HSE06 gives Sr5NaGeSe5 in P-42m a calculated electronic band gap of 0.30 eV.
HSE06 predicts that Li2BaSi (lithium barium silicide) in Pmmn has a calculated electronic band gap of 0.00 eV.
HSE06 predicts that ScAgLu22Ba12O48 in P1 has a calculated electronic band gap of 1.59 eV.
HSE06 predicts that LiCu3HfTe4 (lithium copper hafnium telluride) in P-43m has a calculated electronic band gap of 2.30 eV.
HSE06 predicts that ordered BeTe0.5Se0.5 in I-42d has a calculated electronic band gap of 2.93 eV.
an optimally tuned hybrid predicts that magnesium cobalt sulfide in Fd-3m has a calculated electronic band gap of 1.81 eV.
r2SCAN gives SrCdO2 (strontium cadmium oxide) in R-3m a calculated electronic band gap of 2.29 eV.
HSE06 gives TcTa7LaSr15O24N8 in P1 a calculated electronic band gap of 2.14 eV.
r2SCANh gives Zn5Sn4Ta2O18 (zinc tin tantalum oxide) in R-3 a calculated electronic band gap of 4.00 eV.
r2SCAN predicts that MoPo2O7 in P21/c has a calculated electronic band gap of 2.92 eV.
DD-r2SCANH with spin-orbit coupling gives In10MgSe10S6 in R3m a calculated electronic band gap of 1.25 eV.
HSE06 gives CaLa2ZrO6 (calcium lanthanum zirconium oxide) in P21 a calculated electronic band gap of 5.96 eV.